First-principles data

Within rVV10, a neutral Vac_W center (site 1 of 2) in S₈TaVW₂ (space group P3m1, no. 156) (36-atom cell) is found to have a mean outward shift of the defect site's first shell of neighbours of 0.020 Å and a largest shift of a host atom of 0.336 Å.

Within DFT (r2SCAN), a neutral V_Rb center in BrCl₂Rb (space group P6₃/mmc, no. 194) (32-atom cell) is found to have a mean outward shift of the defect site's first shell of neighbours of 0.038 Å and a largest shift of a host atom of 0.056 Å.

A neutral N vacancy in Al4NP2As (space group Pmm2) (32-atom cell) was studied in DFT (r2SCAN), where its mean outward shift of the defect site's first shell of neighbours equals 0.135 Å and its largest shift of a host atom equals 0.230 Å.

Within DFT (PBEsol), a neutral Mo_Pt center in Al₂Co₂Mo₃Pt (space group Pm, no. 6) (32-atom cell) is found to have a mean outward shift of the defect site's first shell of neighbours of 0.000 Å and a largest shift of a host atom of 0.121 Å.

Within DFT (r2SCAN), a neutral Sn vacancy (4-fold site) in Nb4Pt5Sn5 (space group I-4) (28-atom cell) is found to have a mean outward shift of the defect site's first shell of neighbours of -0.039 Å and a largest shift of a host atom of 0.087 Å.

Within DFT (r2SCAN), a neutral V_Si center (4-fold site) in Ca₂Cu₄GaSi₃ (space group P-4m2, no. 115) (30-atom cell) is found to have a mean outward shift of the defect site's first shell of neighbours of 0.074 Å and a largest shift of a host atom of 0.114 Å.

A neutral Ta-on-Ru antisite (site 2 of 3) in Ti2Ta2Ru3Cu (space group R3m) (32-atom cell) was studied in DFT (r2SCAN), where its mean outward shift of the defect site's first shell of neighbours equals 0.008 Å and its largest shift of a host atom equals 0.047 Å.

A neutral Au vacancy (4-fold site) in La2RhAu3Zn4 (space group P-4m2) (30-atom cell) was studied in DFT (r2SCAN), where its mean outward shift of the defect site's first shell of neighbours equals -0.364 Å and its largest shift of a host atom equals 0.399 Å.

A neutral Ru_Cr center in CrRu₃ (space group Imm2, no. 44) (36-atom cell) was studied in DFT (r2SCAN), where its mean outward shift of the defect site's first shell of neighbours equals 0.020 Å and its largest shift of a host atom equals 0.031 Å.

Within DFT (r2SCAN), a neutral Ba vacancy in Ba3Fe3Si2TaO14 (space group P321) (46-atom cell) (remark: not the ground state) is found to have a mean outward shift of the defect site's first shell of neighbours of 0.234 Å and a largest shift of a host atom of 0.611 Å.

A neutral V_Co center in Co₄NbRh (space group F-43m, no. 216) (24-atom cell) was studied in DFT (r2SCAN), where its mean outward shift of the defect site's first shell of neighbours equals -0.098 Å and its largest shift of a host atom equals 0.111 Å.

Within DFT (r2SCAN), a neutral Pt_Ni center (site 3 of 3) in CoNi₂Pt₃ (space group C2/m, no. 12) (36-atom cell) is found to have a mean outward shift of the defect site's first shell of neighbours of 0.039 Å and a largest shift of a host atom of 0.066 Å.

A neutral Te-on-S antisite (site 3 of 3) in Mo2V2S3Te5 (space group P3m1) (36-atom cell) was studied in rVV10, where its mean outward shift of the defect site's first shell of neighbours equals 0.172 Å and its largest shift of a host atom equals 0.173 Å.

A neutral V_Ba center (12-fold site) in Ba₃O₇Ru₂ (space group I4/mmm, no. 139) (24-atom cell) was studied in DFT (r2SCAN), where its mean outward shift of the defect site's first shell of neighbours equals 0.036 Å and its largest shift of a host atom equals 0.086 Å.

Within DFT (r2SCAN), a neutral V_Rh center (site 1 of 2) in Al₂RhRu₂Ta (space group P4mm, no. 99) (48-atom cell) is found to have a mean outward shift of the defect site's first shell of neighbours of -0.008 Å and a largest shift of a host atom of 0.101 Å.

A neutral Cu vacancy in CuInHf2O6 (space group R3) (70-atom cell) was studied in r2SCAN+D3(BJ), where its mean outward shift of the defect site's first shell of neighbours equals 0.143 Å and its largest shift of a host atom equals 0.144 Å.

A neutral Be vacancy in MgBeCd2Te4 (space group Cm) (48-atom cell) was studied in DFT (r2SCAN), where its mean outward shift of the defect site's first shell of neighbours equals 0.080 Å and its largest shift of a host atom equals 0.288 Å.

Within DFT (r2SCAN), a neutral V_Nb center in Al₂C₃Nb₂Ti₃ (space group R-3m, no. 166) (40-atom cell) is found to have a mean outward shift of the defect site's first shell of neighbours of 0.018 Å and a largest shift of a host atom of 0.085 Å.

A neutral Sn-on-Au antisite in AuSnSb (space group F-43m) (24-atom cell) was studied in DFT (r2SCAN), where its mean outward shift of the defect site's first shell of neighbours equals 0.128 Å and its largest shift of a host atom equals 0.147 Å.

Within DFT (r2SCAN), a neutral Si vacancy (site 1 of 2) in RuNi3Si8 (space group Fmmm) (24-atom cell) is found to have a mean outward shift of the defect site's first shell of neighbours of -0.009 Å and a largest shift of a host atom of 0.090 Å.

Within DFT (r2SCAN), a neutral V_Al center (next to 3 N) in Al₅AsN₄ (space group Cm, no. 8) (30-atom cell) is found to have a mean outward shift of the defect site's first shell of neighbours of 0.251 Å and a largest shift of a host atom of 0.549 Å.

A neutral Vac_C center in ordered V₂In₀.₅Al₀.₅C (space group P-6m2, no. 187) (32-atom cell) was studied in DFT (r2SCAN), where its mean outward shift of the defect site's first shell of neighbours equals -0.052 Å and its largest shift of a host atom equals 0.100 Å.

A neutral V_Nb center (site 4 of 5) in Nb₁₄RhTa (space group P4/mmm, no. 123) (32-atom cell) was studied in DFT (r2SCAN), where its mean outward shift of the defect site's first shell of neighbours equals -0.100 Å and its largest shift of a host atom equals 0.102 Å.

Within DFT (r2SCAN), a neutral V_O center in Cu₆O₈Y (space group Fm-3m, no. 225) (60-atom cell) is found to have a mean outward shift of the defect site's first shell of neighbours of -0.003 Å and a largest shift of a host atom of 0.107 Å.

A neutral V_Pd center (site 4 of 5) in GaMnPd₁₄ (space group P4/mmm, no. 123) (32-atom cell) was studied in DFT (r2SCAN), where its mean outward shift of the defect site's first shell of neighbours equals -0.057 Å and its largest shift of a host atom equals 0.074 Å.

A neutral Ti_Pt center (site 1 of 2) in Pt₂Se₈SnTi (space group P3m1, no. 156) (36-atom cell) was studied in r2SCAN+D3(BJ), where its mean outward shift of the defect site's first shell of neighbours equals 0.062 Å and its largest shift of a host atom equals 0.097 Å.

Within DFT (r2SCAN), a neutral V_Ge center (site 1 of 2) in Ge₃Se₂TeY₆ (space group C2/m, no. 12) (36-atom cell) is found to have a mean outward shift of the defect site's first shell of neighbours of 0.057 Å and a largest shift of a host atom of 0.113 Å.

A neutral N_C center in CHfN₃Ti₃ (space group Pm-3m, no. 221) (32-atom cell) was studied in DFT (r2SCAN), where its mean outward shift of the defect site's first shell of neighbours equals 0.037 Å and its largest shift of a host atom equals 0.037 Å.

A neutral Sc_Al center (6-fold site) in Al₅NiSc₃ (space group P31m, no. 157) (27-atom cell) was studied in DFT (r2SCAN), where its mean outward shift of the defect site's first shell of neighbours equals 0.059 Å and its largest shift of a host atom equals 0.074 Å.

A neutral V_Se center (site 2 of 3) in ordered Sb₂S₀.₅Se₁.₅Te (space group Cm, no. 8) (30-atom cell) was studied in HSE06+D3, where its mean outward shift of the defect site's first shell of neighbours equals -0.235 Å and its largest shift of a host atom equals 0.385 Å.

Within hybrid DFT (HSE06), a neutral As-on-Ga antisite (site 1 of 3) in InGa3Al2As6 (space group Pm) (48-atom cell) is found to have a mean outward shift of the defect site's first shell of neighbours of 0.125 Å and a largest shift of a host atom of 0.188 Å.

A neutral Ga vacancy (site 1 of 3) in Ga3Al5N7As (space group Cm) (32-atom cell) was studied in DFT (r2SCAN), where its mean outward shift of the defect site's first shell of neighbours equals -0.163 Å and its largest shift of a host atom equals 1.398 Å.